Au in #225, vacancy-mediated La diffusion, substitutional on the Au site, paired with V_Au
functional: r²SCAN
lanthanum Bader net charge in the minimum-energy state: 1.71 e
magnetic moment of the lanthanum atom in the minimum-energy configuration: 0 Bohr magnetons
defect relaxation volume in the ground state: 9.6 Å³
d_min(La-Au) in the lowest-energy configuration: 2.95 Å

an extra La atom in amorphous Ta50N32O18, relaxed from the largest voids, mean over sites
functional: r²SCAN
remark: a learned potential made the glass
atoms-in-molecules (AIM) charge on La at the saddle of the easiest diffusion jump: 1.90 e
volume of the Bader basin of La at the easiest hop's saddle: 19.0 Å³
La magnetic moment at the saddle point of the easiest hop: 0 Bohr magnetons
shortest interatomic distance to La at the saddle point of the minimum-barrier jump: 2.21 Å

RhSi in Pnma, La on Rh's site
functional: r²SCAN
q_Bader(La): 1.39 e
μ(La): 0 Bohr magnetons
V_rel: 21.1 Å³
shortest La-Rh interatomic distance: 2.64 Å
shortest La-Si interatomic distance: 2.87 Å

rhombohedral LaAlO3 in #167, Mg_Al-V_Al associate, charge state -2
functional: r²SCAN
average Bader charge of 2 La atoms 4.5 Å from the defect center: 2.15 e

La interstitial in a-W36Si14N50, atom relaxed after insertion at the largest voids, unweighted mean over sites
functional: r²SCAN
remark: a learned potential made the glass
atoms-in-molecules (AIM) charge on La at the saddle of the easiest diffusion jump: 1.86 e
volume of the Bader basin of La at the easiest hop's saddle: 19.1 Å³
La magnetic moment at the saddle point of the easiest hop: 0 Bohr magnetons
shortest interatomic distance to La at the saddle point of the minimum-barrier jump: 2.33 Å

TaSi2 in P6222, La migration by the vacancy mechanism, on Si's site, paired with a vacancy of Si
functional: r²SCAN
q_Bader(La) at the transition state: 0.65 e
magnetic moment of La at the transition state: 0 Bohr magnetons
saddle-point relaxation volume: 18.1 Å³
closest La-Si contact in the saddle-point configuration: 2.76 Å
closest La-Ta contact in the saddle-point configuration: 2.76 Å

La interstitial in a-Zn2SiO4, total cell charge +3, mean over cells of the lowest-energy site
functional: r²SCAN
remark: a learned potential made the glass
QTAIM charge of La: 2.27 e
N↑ − N↓: 0.0 Bohr magnetons

interstitial La atom in densified a-SiO2, total cell charge +2, mean over cells of the lowest-energy site
functional: r²SCAN
remark: the glass is a bond-switching model
QTAIM charge of La: 2.02 e
N↑ − N↓: 1 Bohr magnetons